First-principles data

- gallium zinc oxide (amorphous, 5 Ga per 1 Zn), Ga atom (bonded to 5 O; to 4 O without the defect; 3.48 Å from the defect) at an O vacancy (charge +2; the missing O was bonded to 3 Ga; nearest metals Ga at 1.8 Å, Ga at 1.9 Å, Ga at 2.6 Å, Ga at 3.2 Å and Ga at 3.3 Å): LAK on r2SCAN geometries (remark: such values missed their lab check; a learned potential made the glass; includes a lasting rearrangement of the glass) gallium-71 quadrupolar coupling C_Q -15.5 MHz
- substitutionally Ti-doped Zn2SnO4 (P4122) (12.5% of Sn sites, 1.5×10²¹ cm⁻³), periodically repeated neutral dopants, lattice constants fixed at the undoped r2SCAN values, no SOC: LAK on r2SCAN geometries (remark: not checked against measurements) mean energy of the lowest Ti d level in the conduction band above the valence band edge 3.67 eV, onset of the lowest Ti d-derived states in the conduction band above the valence band maximum 3.48 eV, lowest Ti d conduction-band resonance, upper edge above the VBM 3.94 eV, occupation of the lowest Ti d level in the conduction band 0.0 %, titanium share of the lowest Ti d band in the conduction band 81 %
- gallium zinc oxide (amorphous, 1 Ga per 5 Zn), O atom (bonded to 4 Zn at 1.95 to 2.07 Å), pristine structure from quench run 6: DFT (r2SCAN) (remark: such values missed their lab check; a learned potential made the glass) ¹⁷O quadrupolar coupling constant C_Q -1.68 MHz, EFG tensor asymmetry 0.69
- diffusion of the pair of substitutional As and a vacancy on Si sites in bulk C54 TiSi2: RPBE (remark: the same calculation in r2SCAN missed its lab check) migration energy 0.70 eV
- V_O–F complex near the Al2O3/In0.5Ga0.5As(110) interface, interface 1: top In0.5Ga0.5As(110) face/a-Al2O3, site 0.3 Å into the Al2O3: DFT (r2SCAN) (remark: one site in one model; includes a wider rearrangement of the stack; not checked against measurements) E_b,F (positive if bound) w.r.t. interstitial F 5.6 Å into amorphous Al2O3 at E_F = E_V(In0.5Ga0.5As) -0.45 eV, F dissociation energy to an interstitial site 5.6 Å into a-Al2O3, midgap E_F of In0.5Ga0.5As (positive if bound) -0.64 eV, E_bind(F) referenced to F interstitial 5.6 Å deep in a-Al2O3, E_F = E_C of In0.5Ga0.5As, positive for binding -0.83 eV
- the reaction CH3OH* → CH3* + OH* on Ir(111) precovered with 7.8 CO per nm², 1.03 nm² cell: optB88-vdW//rev-vdW-DF2 (remark: not checked against measurements; the layer rearranges into a higher form than its reference, and a lower one may exist) surface reaction energy ΔE, each adsorbate in its own cell 0.36 eV
- reaction Ru(C2H5)Cp(CO)2* + O* → Ru(cyclo[CCHCHCHCH])(C2H5)(CO)2* + OH* on Ru(10-15): harmonic transition-state theory on r2SCAN+rVV10//rev-vdW-DF2 (remark: the same calculation in rev-vdW-DF2 missed its lab check on barriers; an adsorbate's ring lies on the surface, and has nearly left its metal) log10 of the site-normalized backward rate constant in s⁻¹ at unit coverages, 300 °C -12.0
- aqueous complexation of [VO(OH)3] by C4H6O6 to produce [VO(C4H4O6)(OH)(H2O)2], ligand, in any protonation state: L-tartrate: ωB97M-V/SMD//B3LYP-D4 with 12 explicit outer waters plus a DLPNO-CCSD(T) correction found without them (remark: not checked against measurements, and ωB97M-V/SMD's mean absolute error on binding constants is 2.5 log units; a large T1 diagnostic) logarithm of the equilibrium constant (log_10 K) at 25 °C 5.6